K4RhSbCl12 (No. 123) by r2SCAN+rVV10 shifted to the HSE06 gap -> refractive index at long wavelengths 1.87, electronic permittivity 3.49, refractive index at 589 nm 1.77, birefringence at long wavelengths 0.039, birefringence at 589 nm 0.287, onset of direct absorption at 1 per μm 1.63 eV
AgSc6S4 (No. 63) by DFT (r2SCAN) -> nearest neighbours (Sc–S) 2.54 Å, nearest neighbours (Ag–Sc) 2.83 Å